We ran ωB97M-V/SMD//B3LYP-D4 with no outer waters on [ReO3Cl(H2O)2]⁰(aq) (geometry: distorted octahedral, multiplicity: 1) and found that its IAO partial charge of Re is 2.10 e, its Knizia IAO charge on the ligated Cl atom is -0.54 e, its avg. O(oxo) IAO charge is -0.62 e, its IAO charge per coordinated H2O (avg.) is 0.15 e and its partial charge on the most positive H atom from intrinsic atomic orbital analysis is 0.444 e.
We ran ωB97M-V/SMD//B3LYP-D4 with no outer waters on [ReO4]- in aqueous media (tetrahedral geometry, singlet state) and found that its IAO partial charge of Re is 2.22 e and its avg. O(oxo) IAO charge is -0.81 e.